DFT results

| compound | symmetry | system | method | remark | result |
|---|---|---|---|---|---|
| BaO6SrTi2 | I4mm | - | GLLB-SC | doubtful | directionally averaged hole effective mass (harmonic mean) 1.383 m0 |
| HfMgO3 | R32 | - | PBEsol | doubtful | directionally averaged hole effective mass (harmonic mean) 1.110 m0 |
| CrNaO2 | C2/m | +3% biaxial strain in the (001) plane, other dimensions held | mBJ | - | directionally averaged hole effective mass (harmonic mean) 2.916 m0; highest spin moment of any atom 2.730 μB |
| WSeTe | P-6m2 | +1.5% biaxial strain in the (0001) plane | LDA | - | directionally averaged hole effective mass (harmonic mean) 0.891 m0; E(ε) − E(0) 6.072 meV per atom; avg. in-plane stress (+ = tension) 2.942 GPa |
| Cd2F6Hg | C2/m | - | PBEsol | doubtful | directionally averaged hole effective mass (harmonic mean) 8.236 m0 |
| Ba2O6SnTi | Amm2 | - | PBEsol | doubtful | directionally averaged hole effective mass (harmonic mean) 1.074 m0 |
| B6N5P | Cm | +1% biaxial strain in the (010) plane | PBEsol | doubtful | directionally averaged hole effective mass (harmonic mean) 0.312 m0 |
| PbSiN2 | P3m1 | - | PBE+D3(BJ) | - | directionally averaged hole effective mass (harmonic mean) 0.435 m0 |
| orthorhombic Sb2Se3 | Pnma | +3% biaxial strain in the (100) plane | PBE+D3(BJ) | - | directionally averaged hole effective mass (harmonic mean) 0.510 m0; E(ε) − E(0) 11.01 meV per atom; avg. in-plane stress (+ = tension) 2.125 GPa |
| B5InN6 | P-62m | - | GFN1-xTB (tight binding) | doubtful: it relaxed to a cell whose proportions differ from the given one's by over 8% | directionally averaged hole effective mass (harmonic mean) 1.202 m0 |
| Mg2O5Zn3 | Imm2 | -0.5% biaxial strain in the (001) plane | LDA | - | directionally averaged hole effective mass (harmonic mean) 1.177 m0 |
| KAlSiO4 | P31c | -3% biaxial strain in the (0001) plane | LDA | - | directionally averaged hole effective mass (harmonic mean) 1.809 m0 |